Simulation summary

inward migration of atomic hydrogen at the (111) surface of iridium, H at 1.7 at./nm², from its strongest binding site on the surface to its strongest within 2.15 Å below it
functional: RPBE on rescaled rev-vdW-DF2 geometries
overall barrier (without zero-point energy): 1.63 eV

amorphous In-Ga-Zn oxide (In:Ga:Zn = 2:2:1), O atom (of a hydroxyl; neighbours Ga at 1.83 Å (which has 4 O), In at 2.16 Å (6 O); H at 1.004 Å; 1.0 Å from the defect) at interstitial H (charge +1; as a hydroxyl; nearest metals Ga at 2.3 Å, Ga at 2.5 Å, Ga at 2.6 Å, In at 2.7 Å and In at 3.5 Å)
functional: HSE06 ΔSCF on r2SCAN geometries
remark: a learned potential made the glass; includes a lasting rearrangement of the glass; without the cell's charged background, about 0.2 eV higher per unit of positive charge
core-level O 1s binding-energy shift (relative to its element's mean in the defect-free film): 1.44 eV

H-covered Si(001)-2×1, strained by −1.5% in its plane, reaction Si2H6(g) + H* → SiH3* + SiH4(g) (exchange with a surface group; the molecule's Si atom gives one of its own H atoms to the leaving group, and takes the surface's) at a surface Si atom, 2.29 nm² cell
functional: ωB97M-V//r2SCAN+rVV10 with a CCSD(T) cluster correction
remark: not checked against measurements
activation barrier (from the adsorbed state): 2.02 eV
transition-state energy (relative to the separated reactants): 1.56 eV
reverse barrier (from the adsorbed products): 2.09 eV
overall barrier (largest rise from any state to a later one, desorption included): 2.02 eV

MoO2(NH)Cl2 on Mo/N-terminated β-Mo2N(001)
functional: rev-vdW-DF2
remark: this method missed its lab check
formation energy (against Mo(s), HCl(g), NH3(g), H2O(g) and H2(g)): -5.32 eV

amorphous SiBCN with 8 at.% H (Si28B24N54C8H10 model), reaction Si-C + H2O → Si-OH + H-C of one molecule with one Si-C bond, single site chosen for a low-energy transition state: bond length 1.93 Å, Si under attack with 3 N and 1 C neighbors, departing C with 2 B and 2 Si neighbors and angles to the bond of 95°, 112° and 129°
functional: PBE0-D3(BJ) on r2SCAN+rVV10 geometries
remark: the glass is a bond-switching model; this glass's gap and easiest reactions may be those of defects
theoretical gap of the cell at Γ (before the molecule comes): 4.30 eV
theoretical gap of the cell at Γ (with the molecule beside it, before it reacts): 4.26 eV
theoretical gap of the cell at Γ (in the product): 4.30 eV

amorphous InGaZnO4 surface at a coverage of 6.9 OH per nm², Al atom (in CH4AlO; bonded to O and C, and to 2 O of the surface) of the adsorbed product of the step O-AlMe2* + H2O → O-AlMe(OH)* + CH4 (earlier: AlMe3 monomer binds at O-H and loses Me as CH4), adsorbate coverage of 0.86 per nm²
functional: HSE06 ΔSCF on r2SCAN+rVV10 geometries
remark: its lab check passed, but had no case like this; one small patch, and a learned potential made the glass; the surface is metastable, as it has a lower form; its calibration, in a metal, may not carry over; the product may have lower forms
core-level Al 2p3/2 binding energy (from the vacuum level of the adsorbate-free surface, calibrated to one measured line): 77.87 eV

CH3CHCH2 adsorbed on Ru(10-11)
functional: r2SCAN+rVV10//rev-vdW-DF2
remark: the same calculation in rev-vdW-DF2 missed its lab check on binding energies
harmonic free energy of adsorption at 10 Pa (200 °C): -0.66 eV
harmonic free energy of adsorption at 10 Pa (300 °C): -0.39 eV
harmonic free energy of adsorption at 10 Pa (400 °C): -0.12 eV

CuAl2 (space group I4/mcm), free-standing 1.41 nm thick (110) film, 13 atomic layers, both faces Al-terminated and cut 1.35 Å above the next Al layer
functional: RPBE on rescaled r2SCAN geometries
remark: not checked against measurements
excess energy over the bulk crystal (0 K, surplus atoms referred to Al metal): 0.126 eV/atom
excess energy per nominal surface area (0 K, surplus atoms referred to Al metal): 0.95 J/m²